[r²SCAN] O_i in a-In-Ga-O (In:Ga = 1:5), site where the defect resides as a peroxide in charge state 0, first O coordinated by Ga (1.87, 2.12 Å), second O by Ga (1.89 Å) (remark: a learned potential made the glass; not checked against measurements, and a related check on crystals missed; a single hole may be bound too weakly; one site in one model; includes a lasting rearrangement of the glass): transition level below conduction band (0/-1) = 1.35 eV, transition level below conduction band (-1/-2) = 1.41 eV, transition level above valence band (0/-1) = 0.80 eV, transition level above valence band (-1/-2) = 0.74 eV